Computed values

We ran DFT (r2SCAN) on Nb<sub>10</sub>HfCrTe<sub>16</sub> (Pm, No. 6) and found that its largest atomic moment is 3.15 μB, its magnetisation is 0.00 T, its size of the spin polarisation at Fermi level is 0.00 % and its lead of parallel spins over the best other order is -9 meV per magnetic atom.

When FeYB<sub>4</sub> (Pbam, No. 55) is calculated with DFT (r2SCAN) (remark: the magnetic order is undecided), the net magnetic moment is 0.00 μB/atom.

When AuZn<sub>2</sub>Na<sub>3</sub>O<sub>3</sub> (P-62m, No. 189) is calculated with r2SCAN+rVV10, the net magnetic moment is 0.00 μB/atom.

When the (0001) surface of BiCdSbO6 (P312) is calculated with DFT (r2SCAN), the ionization energy is 7.63 eV.